Simulation summary

We ran HSE06 hybrid DFT on double perovskite LiLa₂ReO₆ and found that its mean atomic volume is 13 Å3/atom.
We ran r2SCAN meta-GGA on neutral V(Mo) (site 1 of 2) in Mo₄AlGeC₂ (space group P-6m2) (32-atom cell) and found that its mean density of states in a window of roughly ±0.4 eV centred on EF is 0.519 states/eV per atom.
We ran GGA-PBEsol on Nb₄VRu (space group Cmmm) and found that its reflectance R at λ = 589 nm is 66.63 %, its real part of the complex refractive index at 589 nm is 2.765, its extinction coefficient κ (λ = 589 nm) is 4.355, its real part of the complex refractive index at 193 nm is 0.956 and its extinction coefficient κ (λ = 193 nm) is 2.670.
When MoNi₂Cu (space group P4/mmm) is calculated with GGA-PBEsol, the incompressibility is 224 GPa.
When the (11-20) CrIr surface (space group P-6m2) (6.6 Å film) is calculated with DFT-LDA, the mean density of states in a window of roughly ±0.2 eV centred on EF is 1.139 states/eV per atom.
When InGa₄NAs₄ (space group R3m) is calculated with GGA-PBEsol (remark: without LO-TO splitting), the top zone-centre optical mode is 562 cm^-1.
When a neutral Ag-on-Zn antisite in Ag3ZnAl6 (space group P-3m1) (40-atom cell) is calculated with r2SCAN+rVV10, the mean density of states in a window of roughly ±0.4 eV centred on EF is 0.299 states/eV per atom.
We ran HSE06 hybrid DFT on the (010) AuGaS₂ surface (space group Cc) (12.6 Å film) and found that its electron affinity χ is 3.7 eV.
We ran GGA-PBEsol on K2ScRuO6 (space group Fm-3m) and found that its mean density of states in a window of roughly ±0.4 eV centred on EF is 0.387 states/eV per atom.
When NbNi (space group P4/mmm) is calculated with GGA-PBEsol, the E_f is -0.2 eV/atom. In experiments on NbNi (phase not stated), the formation enthalpy is -45.2 kJ/mol.
When Ir(Sb) (3-fold site) in Sb₄Te₃ (space group R-3m) (1 in 16) is calculated with PET-OMat-S (machine-learned potential), the energy of substitution is 0.7 eV.
When neutral V(Si) (site 2 of 7) in ordered Sn₀.₂₅Ge₀.₃₁₂₅Si₀.₄₃₇₅ (space group P3m1) (48-atom cell, from the pure elements) is calculated with r2SCAN meta-GGA (remark: doubtful), the formation energy E_f is 1.2 eV.
When Ag₃Au₃O₄ (space group R-3m) is calculated with mTASK, the mean density of states in a window of roughly ±0.4 eV centred on EF is 0.467 states/eV per atom.
When Rh3Pt (space group I4/mmm) is calculated with r2SCAN meta-GGA, the a is 3.833 Å, the c-axis length is 7.678 Å, the crystal density is 14.83 g cm⁻³, the nearest-neighbor distance averaged over all atoms is 2.710 Å and the minimum distance between any two atoms is 2.710 Å.
We ran GGA-PBEsol on a neutral H interstitial in LuCo3B2 (space group P6/mmm) (36-atom cell, from the pure elements) and found that its formation energy E_f is 0.0 eV.
We ran BEEF-vdW on Ta(Sc) in ScZnGaAl (space group Pmmm) (1 in 8) and found that its mean density of states in a window of roughly ±0.4 eV centred on EF is 0.312 states/eV per atom.
When the (100) AgHg₂BSe₄ surface (space group I-4) (11.5 Å film) is calculated with HSE06 hybrid DFT, the electron affinity χ is 4.8 eV.
We ran AM05 on P(O) (next to 6 Sr) in ordered Ba₀.₂₅Sr₀.₇₅O (space group Pm-3m) (1 in 16) (remark: doubtful: differences from other cells or methods may come from unequal k-meshes, smearings or other settings) and found that its highest spin moment of any atom is 0.280 μ_B.
We ran GGA-PBEsol on Ru2Ir3Co2 (space group C2/m) (remark: without LO-TO splitting) and found that its top zone-centre optical mode is 239 cm^-1.
When Ge(Al) in YMnAlS₄ (space group Imma) (1 in 4) is calculated with r2SCAN+rVV10 (remark: not the ground state; doubtful: the moment doesn't fit the electron count, so bands are partly filled on this k-mesh), the net spin magnetisation per cell is 19.32 μ_B and the highest spin moment of any atom is 4.459 μ_B.
When the (0001) surface of RhCu3Ga3 (space group P63/m) (10.3 Å film) is calculated with GGA-PBEsol, the surface energy per unit area is 1.2 J/m².
When the (110) ordered PbS₀.₆Se₀.₄ surface (space group C2/m) (8.0 Å film) is calculated with DFT-LDA, the electron affinity χ is 4.0 eV.
When the (001) ZrTiSn surface (space group I4/mmm) (7.8 Å film) is calculated with HSE06 hybrid DFT (remark: doubtful: it includes the strain energy of another functional's geometry), the surface energy per unit area is 1.4 J/m².
When the (311) Pd₃In surface (space group Pm-3m) (7.2 Å film) is calculated with r2SCAN+SOC, the mean density of states in a window of roughly ±0.2 eV centred on EF is 0.686 states/eV per atom.
When RbH₃O₂ (space group Cc) is calculated with HSE06 hybrid DFT, the a is 4.197 Å, the b lattice parameter is 11.29 Å and the c-axis length is 6.022 Å.
We ran HISS+SOC on the (11-20) YHfP₂ surface (space group R-3m) (3.8 Å film) and found that its work function φ is 3.2 eV.
When the (11-20) Ta₄C₂SbAs surface (space group P-6m2) (6.6 Å film) is calculated with HSE06 hybrid DFT, the calculated VBM–CBM gap is 0.0 eV.
We ran r2SCAN meta-GGA on W(Ti) (site 2 of 2) in Ti₄SnC₂P (space group P-6m2) (1 in 16) and found that its a is 3.176 Å, its c-axis length is 12.52 Å, its mean dopant–neighbour distance over the 3 closest atoms is 2.119 Å and its change in cell volume per atom is -0.493 %.
We ran GGA-PBEsol on the (101) surface of Mg2Y3Sc (space group P4/mmm) (3.5 Å film) and found that its work function φ is 3.2 eV.
When FePb2 (space group I4/mcm) is calculated with GGA-PBEsol, the mean density of states in a window of roughly ±0.4 eV centred on EF is 0.781 states/eV per atom, the spin polarisation in the vicinity of the Fermi level is -41.04 % and the highest spin moment of any atom is 2.481 μ_B.
When the (110) CaMgAu₂ surface (space group P4/mmm) (12.1 Å film) is calculated with GGA-PBEsol, the work function φ is 3.4 eV.
When the (100) AgIBr₂ surface (space group C2/m) (3.7 Å film) is calculated with GGA-PBEsol, the ionization potential (IP) is 5.3 eV.